Calculated properties

r2SCAN with semicore states gives a Ga atom (bonded to 4 O at 1.80 to 1.89 Å) in underdense amorphous InGaZnO4 of density 5.24 g/cm³ (defect-free, quenched sample 5) (remark: such values missed their lab check; a learned potential made the glass) a quadrupole coupling C_Q of ⁷¹Ga of -16.2 MHz.
LAK on r2SCAN geometries gives a Ga atom (bonded to 4 O; 3.68 Å from the defect) at an O vacancy (charge +2; the missing O was bonded to 2 In, 1 Ga and 1 Zn; nearest metals In at 2.1 Å, Ga at 2.2 Å, Zn at 2.5 Å, Zn at 3.6 Å and In at 3.6 Å) in amorphous multicomponent oxide with In, Ga and Zn cations in a mole ratio of 1:3:2 (remark: such values missed their lab check; a learned potential made the glass) a quadrupole coupling C_Q of ⁷¹Ga of 8.4 MHz.
r2SCAN with semicore states predicts that a Ga atom (bonded to 4 O at 1.81 to 1.89 Å) in amorphous multicomponent oxide with In, Ga and Zn cations in a mole ratio of 1:1:2 (defect-free, quenched sample 5) (remark: such values missed their lab check; a learned potential made the glass) has a quadrupole coupling C_Q of ⁷¹Ga of -12.9 MHz.
r²SCAN predicts that a Ga atom (bonded to 5 O; 3.09 Å from the defect) at an O vacancy holding one H (charge -1; as H on metal; the missing O was bonded to 3 Ga; nearest metals Ga at 1.6 Å, Ga at 1.6 Å, Ga at 2.1 Å, Ga at 3.3 Å and Ga at 3.4 Å) in a-Ga2O3 (remark: such values missed their lab check; a learned potential made the glass; metals trap two of the electrons, and in HSE06 such forms are almost never as stable as charge +1; the sign means little, as η is near 1) has a quadrupole coupling C_Q of ⁷¹Ga of -9.7 MHz and a field-gradient asymmetry η of 0.97.